{"compound": "Nb2ZrSeTe5", "space_group": "P3m1", "system": "biaxial ε∥ = +2.4%, (0001) plane", "method": "r2SCAN+D3(BJ)", "mean density of states in a window of roughly ±0.2 eV centred on EF [states/eV per atom]": 0.657, "mean in-plane stress (negative in compression) [GPa]": 2.305}